DFT results

Ag₃InMg₂ (space group P3̄m1) was studied in r²SCAN, where its E_form equals -0.18 eV per atom.